Computed values

[r2SCAN+rVV10 on rev-vdW-DF2 geometries] bare Al(111) surface, ordered monolayer of the sulfonic acid C12H26O3S (R-SO3H → RSO3* + ½ H2, R = dodecyl), 3.63 molecules/nm², 1 per cell (remark: not checked against measurements): substrate workfunction (WF) before SAM deposition = 4.17 eV
[HSE06 ΔSCF on r2SCAN geometries] zinc-blende GaAs in F-43m, Mg on Ga's site next to O on As's site, charge 0, atom: Mg with 1 O at 2.00 Å and 3 As at 2.60 to 2.64 Å, part of the defect (remark: such values missed their lab check, which had only other elements; one k-point can split like atoms by about 0.3 eV; the frozen core may make Mg's shifts 10 to 20% too large): Mg 2p binding energy minus that of magnesium substituting for gallium in charge state -1 = 1.11 eV
[r2SCAN+rVV10] amorphous InGaZnO4 with 6.9 OH/nm², band of the bend of OH bonded to Ga and Hf (the higher in wavenumber of 2 such; one mode per cell) at the reacting site after the step O-HfCl3* + H2O → O-HfCl2(OH)* + HCl (earlier: HfCl4 binds at O-H and loses Cl as HCl), lateral cell size 1.2 nm² (remark: one small patch, and a learned potential made the glass; other bonds also changed, which the equation doesn't show; the product may have lower forms): portion of the band attributable to the stated motion = 75 %
[PBEsol ΔSCF on r2SCAN+rVV10 geometries] clean Mo(110) surface, surface Mo atom (bonded to 10 Mo, and to W of the adsorbate; level with the adsorbate-free surface's top heavy atom) beside intact adsorbed W(NtBu)2(NMe2)2, surface coverage 0.65 nm⁻² (remark: its lab check passed, but had no case like this; partly dissociated, with a bond stretched by over 18%; at best metastable, as a reacted form is lower): Mo 3d5/2 binding energy (referenced to the Fermi level, calibrated to one measured line) = 227.63 eV, Mo 3d5/2 core-level shift with respect to the substrate line = -0.26 eV